hexagonal gallium(III) nitride, Al-for-Ga substitution next to the Ga vacancy, charge -1, spin 1, about C1 symmetry, nucleus: Ga with 4 N at 1.92 to 1.96 Å, 1.92 Å from the atom with the most spin, the highest in isotropic coupling's size of 3 such by HSE06 (remark: the isotropic part lacks core polarization) => isotropic ⁶⁹Ga hyperfine coupling a -51.4 MHz, axial ⁶⁹Ga hyperfine coupling b (A∥ = a + 2b) 0.51 MHz